Calculated properties

Q: What does r²SCAN+rVV10 give for substitutional Te on the S site in freestanding 1T-HfS2 monolayer (remark: not checked against measurements)?
A: The neutral-defect formation energy with μ_Te from solid Te and μ_S from α-S is 1.33 eV.

Task: estimate the CCSD(T)//ωB97X-D3(BJ) result for the gas-phase dipolar dissociation e⁻ + C2F6 → CF3⁺ + CF3⁻ + e⁻ (parent molecule: hexafluoroethane) (remark: not checked against measurements).
Answer: thermochemical threshold at 0 K 11.46 eV

Task: estimate the ωB97M-V//PBE0-D3(BJ) result for the gas-phase reaction S(NEt2)2 → SH(NEt2) + EtN=CHMe (remark: not checked against measurements).
Answer: ΔH(298 K) of reaction 36.2 kJ/mol, free energy change ΔG for the reaction at 298 K, 1 bar -20 kJ/mol, free energy change ΔG for the reaction at 500 K, 1 bar -61 kJ/mol and free energy change ΔG for the reaction at 700 K, 1 bar -103 kJ/mol

Q: What does CCSD(T)//ωB97X-D3(BJ) give for the gas-phase dissociative electron attachment e⁻ + Ga(tBu) → Ga + tBu⁻ (remark: not checked against measurements)?
A: The thermochemical threshold at 0 K is 2.24 eV.

Task: estimate the CCSD(T)//PBE0-D3(BJ) result for the gas-phase reaction Ta(NEt)(OEt)3 → Ta(NEt)(OEt)2 + OEt (remark: not checked against measurements).
Answer: enthalpy of bond dissociation at 298 K 479.8 kJ/mol

Q: What does HSE06 on r²SCAN+rVV10 geometries give for Ge-substituted Pbca ZrO2 (antipolar orthorhombic), Ge/(all cations) = 6.25% (Zr30Ge2O64 SQS supercell, one configuration, matched to the polar phase's (111) plane at +3% biaxial strain, own lowest-energy orientation) (remark: not checked against measurements)?
A: The theoretical electronic band gap (counting any defect levels) is 4.93 eV.

Task: estimate the r²SCAN result for Ru migration by the vacancy mechanism in WSi2 (I4/mmm) (on W's site, paired with a vacancy of W).
Answer: ruthenium Bader net charge in the minimum-energy state -0.65 e, local magnetic moment on Ru in the most stable configuration 0.0 μB, relaxation volume in the lowest-energy state -4.8 Å^3, shortest Ru-Si distance in the lowest-energy state 2.59 Å and shortest Ru-W distance in the lowest-energy state 3.16 Å

Task: estimate the r²SCAN+rVV10 result for a free-standing (001) slab of monoclinic (P21/c) ZrO2 with 6 cation layers (uncapped, biaxial strain: -1.5%) (remark: not checked against measurements; the k-mesh can miss a band edge).
Answer: average ionization potential of the two surfaces 7.49 eV, E_vac − E_CBM averaged over both faces 3.47 eV and theoretical electronic band gap (counting any surface states) 4.02 eV